Computed values

low-density non-crystalline InGaZnO4 (mass density 5.24 g/cm³), O vacancy (charge +1; the missing O was bonded to 2 Ga and 1 Zn; nearest metals Ga at 1.6 Å, Ga at 1.8 Å, Zn at 2.0 Å, Zn at 3.1 Å and Ga at 3.7 Å) by DFT-r2SCAN (remark: not checked against measurements; a learned potential made the glass; this form is never the stable one in HSE06) => standard deviation of the full EPR spectrum due to In, Ga and H hyperfine splittings 42.3 mT, standard deviation of the full EPR spectrum due to In, Ga and H hyperfine splittings excluding the largest-contributing nucleus 24.7 mT, normalized participation ratio of the spin density (~170-atom cell) 0.053